[PBEsol] otherwise hydrogen-terminated Si(110) surface, band of the Si-Cl stretch of Cl bonded to Si (mixed with the motion of the slab's own bonds; one mode per cell) at the reacting site after the step SiHCl3(g) → SiHCl2* + Cl* (at two bonded surface atoms (bare Si and bare Si)), lateral cell size 1.3 nm² (remark: the product may have lower forms): harmonic wavenumber = 506 cm-1
[ωB97X-D3(BJ)] gaseous SOCl2⁻, doublet, anion of: thionyl chloride: harmonic wavenumber (mode 1 of 6 in ascending order) = 118 cm-1, harmonic wavenumber (mode 2 of 6 in ascending order) = 138 cm-1, harmonic wavenumber (mode 3 of 6 in ascending order) = 179 cm-1, harmonic wavenumber (mode 4 of 6 in ascending order) = 235 cm-1, harmonic wavenumber (mode 5 of 6 in ascending order) = 358 cm-1, harmonic wavenumber (mode 6 of 6 in ascending order) = 1216 cm-1
[r2SCAN] 2H-MoS2 [P63/mmc], C on S's site next to Ti on Mo's site, 2H polytype, at the measured lattice, charge -1, Cs symmetry, local vibrational mode: the 3rd highest of 3 (remark: may lie within the host's longitudinal optical band): harmonic wavenumber = 499 cm-1, harmonic wavenumber (¹³C in place of ¹²C at the defect's C) = 489 cm-1, harmonic wavenumber (⁴⁶Ti in place of ⁴⁸Ti at a Ti 2.04 Å from the defect's C) = 501 cm-1
[r2SCAN+rVV10] hydroxyl-terminated α-Al₂O₃(0001) (15.3 μ-OH/nm²), loss peak (mostly the O-H stretch of OH bonded to two Al; the higher in wavenumber of 2 such) in the infrared difference spectrum (after less before, reacting groups only, field normal to the surface, 20 cm-1 line width) of the step O-H* + MoCl5 → O-MoCl4* + HCl, lateral cell size 1.4 nm² (remark: such values missed their lab check in r2SCAN+rVV10; the product may have lower forms): harmonic wavenumber = 3864 cm-1
[ωB97X-D3(BJ)] gaseous PCl3, name: phosphorus trichloride: harmonic wavenumber (mode 1 of 6 in ascending order) = 193 cm-1, harmonic wavenumber (mode 2 of 6 in ascending order) = 193 cm-1, harmonic wavenumber (mode 3 of 6 in ascending order) = 268 cm-1, harmonic wavenumber (mode 4 of 6 in ascending order) = 528 cm-1, harmonic wavenumber (mode 5 of 6 in ascending order) = 528 cm-1, harmonic wavenumber (mode 6 of 6 in ascending order) = 538 cm-1
[r2SCAN+rVV10] bare α-quartz SiO2(0001), closed by siloxane bridges, band of the rock of CH2 bonded to C and N (mixed with the rock of CH3 bonded to C; 2 modes per cell) at the reacting site after the step Hf(NEtMe)4 → Hf(NEtMe)3* + NEtMe*, lateral cell size 1.4 nm² (remark: such values missed their lab check in r2SCAN+rVV10; the product may have lower forms): harmonic wavenumber (intensity-weighted mean) = 825 cm-1, harmonic wavenumber with D in place of H = 605 cm-1
[HSE06 at r2SCAN's lattice] c-indium(III) oxide, O-Ga pair (Oᵢ–Ga_In), charge 0, C1 symmetry, local vibrational mode: the only one, mainly a stretch of O-O (remark: its lab check passed, but had no case like this): harmonic wavenumber = 1003 cm-1
[ωB97X-D3(BJ)] gaseous AsHF2⁻, doublet, anion of: difluoroarsine: harmonic wavenumber (mode 1 of 6 in ascending order) = 100 cm-1, harmonic wavenumber (mode 2 of 6 in ascending order) = 220 cm-1, harmonic wavenumber (mode 3 of 6 in ascending order) = 374 cm-1, harmonic wavenumber (mode 4 of 6 in ascending order) = 415 cm-1, harmonic wavenumber (mode 5 of 6 in ascending order) = 988 cm-1, harmonic wavenumber (mode 6 of 6 in ascending order) = 2183 cm-1